{"formula": "180°-twisted HfS₂ bilayer with AbC CbA stacking", "case": "out-of-plane pressure of 1 GPa, stacking labeled bottom to top, anions in uppercase", "xc": "HSE06-D3(BJ) on r2SCAN+rVV10 geometries", "remark": "not checked against measurements; sensitive to the layer spacing, which this method didn't relax", "ΔE (ΔH) relative to AbC AcB stacking [meV per unit cell]": 127.51}
{"formula": "antiparallel ZrSe₂ bilayer at the midpoint of the sliding path from AbC AcB to AbC BaC", "case": "out-of-plane pressure of 1 GPa, stacking labeled bottom to top, anions in uppercase", "xc": "HSE06-D3(BJ) on r2SCAN+rVV10 geometries", "remark": "not checked against measurements; sensitive to the layer spacing, which this method didn't relax", "ΔE (ΔH) relative to AbC AcB stacking [meV per unit cell]": 27.34}